DFT results

r²SCAN+D3(BJ) gives the strontium silver selenide SrAg2Se2 (space group I4/mmm, tetragonal) a calculated band gap of 0.84 eV.